Calculated properties

When W2MoSi6 [C222] is calculated with GGA-PBEsol, the calculated electronic band gap is 0.00 eV.

We ran HSE06@PBE on In2AlAs3 [Cc] (biaxially strained by +1% in the (010) plane) and found that its calculated electronic band gap is 0.90 eV.

We ran GGA-PBE on Ca4PSbO [I4mm] and found that its calculated electronic band gap is 1.17 eV.

When MgZnSiGeO6 [R3] (-3% biaxial strain in the (0001) plane) is calculated with HSE, the calculated electronic band gap is 5.72 eV.

When CaAu2Si2 [I4/mmm] (keeping the LaAu2Si2 lattice) is calculated with RPBE, the calculated electronic band gap is 0.00 eV.

When SnGeSSe [Pm] is calculated with DFT-LDA, the calculated electronic band gap is 0.68 eV.

We ran HSE on ZrTi2GeO8 [P2] and found that its calculated electronic band gap is 4.27 eV.

When Pb2HfTiO6 [Pmm2] is calculated with r²SCAN, the calculated electronic band gap is 2.71 eV.